crystal	space group	case	method	remark	ΔQ (-2/-3) [amu^½ Å]	max. atomic displacement, -2/-3 [Å]
monoclinic hafnium dioxide	P2_1/c	Ta interstitial defect, net spin 1 μB at charge -2 and 0 μB at charge -3	HISS	one charge is never the lowest (negative U)	5.94	0.36